Computed values

We ran RPBE on Y₅Ir₂ (C2/c, No. 15) (remark: −1.65 eV on another face) and found that its adsorption energy of atomic nitrogen at the GGA-RPBE level is -2.28 eV.